Computed values

MgZn2S2Se (11-20) surface (P3m1), 3.9 Å thick
functional: PBEsol+D3(BJ)
remark: doubtful: it includes the strain energy of another functional's geometry
surface energy: 0.72 J/m2

Mo3CrN4 (P-6m2), (11-20) surface, 5.6 Å film
functional: DFT (PBE)
remark: doubtful
surface energy: 2.14 J/m2

PdNiSi2 (100) surface (P21), 9.0 Å thick
functional: DFT (PBE)
remark: doubtful: it includes the strain energy of another functional's geometry
surface energy: 0.76 J/m2

Al2NP (10-10) surface (R-3m), 3.6 Å thick
functional: DFT (PBEsol)
surface energy: 1.28 J/m2

H4NBr (P-43m), (110) surface, 14.0 Å film
functional: DFT (PBEsol)
surface energy: 0.19 J/m2

C11b NbSi2 (001) surface (I4/mmm), 4.1 Å thick
functional: DFT-LDA
surface energy: 2.16 J/m2

AgAl3 (001) surface (C2/m), 9.6 Å thick
functional: PET-OMAD-S (machine-learned potential)
surface energy: 0.97 J/m2

K2PtF6 (10-10) surface (P-3m1), 10.2 Å thick
functional: DFT (PBE)
surface energy: 0.18 J/m2